DFT results

Q: What does r²SCAN+rVV10 give for the reaction Si-CH3 + H2 → Si-H + CH4 of one molecule with one Si-CH3 bond in OSG network (SiCOH) of composition Si<sub>22</sub>C<sub>22</sub>O<sub>33</sub>H<sub>66</sub> with as many CH3 groups as silicon atoms (one bond chosen for a low TS, 1.86 Å long, coordination 2 O + 2 C at the attacked Si and 3 H + 1 Si at the leaving C, angles to the bond at that C 110°, 111°, 112°) (remark: the glass is a bond-switching model; other bonds change too)?
A: The ZPE(TS) − ZPE(free gas) − ZPE(empty glass) is 0.13 eV.

Q: What does PBEsol on rescaled r²SCAN geometries give for a freestanding 0.37-nm-thick (101)-oriented thin film of Mo<sub>2</sub>N (space group No. 141) (6-atomic-layer slab with two Mo-terminated surfaces, each cleaved 0.94 Å above the underlying mixed Mo–N layer) (remark: not checked against measurements)?
A: The excess energy with respect to bulk at 0 K is 1.230 eV atom⁻¹ and the (E − E<sub>bulk</sub>)/A at 0 K (A the nominal surface area) is 3.13 J m⁻².

Task: estimate the B2GP-PLYP-D3(BJ)//ωB97X-D3(BJ) result for the gas-phase ion-pair formation e⁻ + ZnCl(OEt) → Zn(OEt)⁺ + Cl⁻ + e⁻ (remark: not checked against measurements).
Answer: thermodynamic threshold (T = 0 K) 9.08 eV

Task: estimate the B2GP-PLYP-D3(BJ)//ωB97X-D3(BJ) result for the gas-phase ion-pair formation e⁻ + SiMe3(NC4H8) → SiMe2(NC4H8)⁺ + CH3⁻ + e⁻ (ligand: pyrrolidino) (remark: not checked against measurements).
Answer: thermodynamic threshold (T = 0 K) 9.05 eV

Q: What does rev-vdW-DF2//r²SCAN+rVV10 give for the reaction O-SiH2I* + H2O + H2O → O-SiH2(OH)* + HI + H2O (co-reactant's ligand exchange; following O-H* + SiH2I2 → O-SiH2I* + HI; the grafted Si is bonded to one O of the surface) on SiO<sub>2</sub>(101) surface (α-cristobalite) bearing 4.9 OH/nm² as single silanols (1.63 nm² surface cell) (remark: not checked against measurements)?
A: The E<sub>coads</sub> of both molecules before reaction, negative = bound is -1.24 eV, the energy of the separated products relative to the separated reactants is -0.07 eV, the reaction energy at the most stable site found, from separated reactants to separated products is -0.44 eV, the reaction energy to the adsorbed product state, referenced to the separated reactants, before desorption is -1.10 eV and the total desorption energy of the two gaseous products is 1.03 eV.

Task: estimate the rev-vdW-DF2//r²SCAN+rVV10 result for the removal of one surface atom as WF4(g) on W(110) slab, initially bare, with F surface coverage of 7.1 atoms per square nanometre (0.85 nm² surface cell) (remark: not checked against measurements; an upper bound).
Answer: energy cost of removal at the easiest site found, with any ligands abstracted from the surface 7.03 eV

Task: estimate the B2GP-PLYP-D3(BJ)//ωB97X-D3(BJ) result for gas-phase negative ion formation via e⁻ + GaClI<sub>2</sub> → GaI<sub>2</sub> + Cl⁻ (remark: not checked against measurements).
Answer: thermodynamic threshold (T = 0 K) 0.43 eV

Q: What does HSE06-D3//r²SCAN+rVV10 give for NH<sub>3</sub> adsorption on clean Ia-3 Y<sub>2</sub>O<sub>3</sub>(111) (intact molecule, surface coverage 0.52 nm^-2)?
A: The E<sub>slab</sub>+ads − E<sub>slab</sub> − E<sub>ads</sub>,free is -0.99 eV.

Q: What does scalar-relativistic PBE0 give for a neutral Ar atom interacting with a neutral Sr atom in vacuum (lowest state found, E(AB) − E(A) − E(B)) (remark: not checked against measurements)?
A: The energy relative to the separated atoms at R = 1.2 Å is 68.94 eV, the energy relative to the separated atoms at R = 1.3 Å is 49.19 eV, the energy relative to the separated atoms at R = 1.4 Å is 35.11 eV, the energy relative to the separated atoms at R = 1.5 Å is 25.21 eV, the energy relative to the separated atoms at R = 1.6 Å is 18.12 eV and the energy relative to the separated atoms at R = 1.8 Å is 9.280 eV.

Q: What does DFT-PBEsol give for SrZrO<sub>3</sub> crystallized in a perovskite lattice (epitaxial (001) film, -1% in-plane biaxial strain, P21/m symmetry, axes a<sub>pc</sub> ≤ b<sub>pc</sub>) (remark: the same calculation in PBEsol on the r2SCAN+rVV10 structure missed its lab check)?
A: The optical relative permittivity parallel to a is 4.67, the relative permittivity at optical frequencies for E ∥ b is 4.65 and the high-frequency dielectric constant along c is 4.69.

Q: What does LAK + Boltzmann transport with a constant mean free path give for half-Heusler MgNiBi (space group No. 216) (geometry optimized at the r²SCAN level) (remark: not checked against measurements)?
A: The transverse orbital magnetoresistance Δρ/ρ at Bλ = 100 T nm (averaged over three axes) is 0.80 %, the transverse orbital magnetoresistance Δρ/ρ at Bλ = 1000 T nm (averaged over three axes) is 20 %, the longitudinal orbital MR (three-axis average, field × mean free path = 100 T nm) is 1.1 % and the longitudinal orbital MR (three-axis average, field × mean free path = 1000 T nm) is 19 %.

Task: estimate the LAK on r²SCAN geometries result for a Ga atom (bonded to 4 O; 3.52 Å from the defect) at an O vacancy holding one H (charge +1; as H on metal; the missing O was bonded to 2 In and 1 Ga; nearest metals In at 1.8 Å, In at 2.0 Å, Ga at 2.8 Å, In at 3.6 Å and Ga at 3.7 Å) in amorphous In-Ga oxide (In:Ga = 1:1) (remark: such values missed their lab check; a learned potential made the glass; includes a lasting rearrangement of the glass).
Answer: nuclear quadrupole coupling constant C_Q of ⁷¹Ga -3.9 MHz

Q: What does DFT (r2SCAN) give for polar orthorhombic (space group No. 29) HfO<sub>2</sub> co-substituted with Gd (6.25% of cation sites) and Sc (6.25% of cation sites) plus compensating O-site vacancies (3.12% of O sites) (fully relaxed, single Hf<sub>28</sub>Gd<sub>2</sub>Sc<sub>2</sub>O<sub>62</sub> SQS) (remark: not checked against measurements)?
A: The unit-cell parameter a is 5.254 Å, the b is 5.049 Å and the c-axis lattice parameter is 5.105 Å.

Q: What does HSE06-D3(BJ)//r²SCAN+rVV10 give for the reaction [C5H7O2]* + RuO4 → [C5H7O2]O2RuO2* at a full inhibitor layer of acetylacetone (enol) (bound by Hacac + NH2* → C5H7O2* + NH3; 3.4 per nm²) on amorphous Si<sub>3</sub>N<sub>4</sub> with 4.3 NH<sub>2</sub> and 4.3 NH per 100 Å² of surface (1.16 nm² supercell) (remark: not checked against measurements; its edge-sharing tetrahedra may be unusually reactive; one patch of a glass that a learned potential made; the slab has a lower form)?
A: The transition-state energy referenced to the reactants at infinite separation is -0.25 eV, the surface reaction barrier starting from the adsorbed state is 0.15 eV and the energy of the adsorbed products relative to the separated reactants is -2.50 eV.

Task: estimate the HSE06 + Boltzmann transport with a constant mean free path result for Pd<sub>5</sub>SnSi (space group No. 123) (geometry optimized at the r²SCAN level) (remark: the same calculation in r2SCAN missed its lab check).
Answer: low-field ordinary Hall constant at 295 K for a field applied along the a direction (positive if hole-like) 4.56 ×10⁻¹⁰ m³/C, low-field ordinary Hall coeff. (295 K, B ∥ c, n-type negative) 3.13 ×10⁻¹⁰ m³/C and low-field ordinary Hall constant at 295 K, averaged over field directions (positive if hole-like) 4.09 ×10⁻¹⁰ m³/C

Q: What does DFT (r2SCAN) give for a Ga atom (bonded to 4 O; 3.76 Å from the defect) at an O vacancy holding one H (charge -1; as H on metal; the missing O was bonded to 1 Ga and 2 Zn; nearest metals Ga at 1.8 Å, Zn at 2.1 Å, Zn at 2.6 Å, In at 2.9 Å and Ga at 3.1 Å) in low-density amorphous structure of InGaZnO<sub>4</sub> at 5.53 grams per cubic centimetre (remark: not checked against measurements; a learned potential made the glass; the structure isn't a minimum in HSE06; it may ionize in a larger cell; metals trap two of the electrons, and in HSE06 such forms are almost never as stable as charge +1; includes a lasting rearrangement of the glass; without the cell's charged background, about 0.2 eV higher per unit of positive charge; with the core hole its sign may differ)?
A: The Ga 1s BE shift (initial state only) vs. mean Ga BE of the defect-free film is -0.24 eV and the Ga 1s BE shift (initial state only, same atom, defective minus pristine) is 0.27 eV.